Simulation summary

revPBE+D3(BJ) run on SnAl₂PbO₆ [I4̄2m] (remark: doubtful) finished: hole mass (harmonic mean over directions) = 0.772 m_e
PBEsol+D3 run on zinc blende gallium(III) antimonide [F4̄3m] finished: volume = 28.6 Å³/atom
DFT (PBE) run on Ba2AgInO4 [P4/mmm] finished: static permittivity = 30.7
PBE+D3(BJ) run on WSSe [P-3m1], +4.5% shear strain between [1-100] and [11-20] finished: static permittivity = 12.6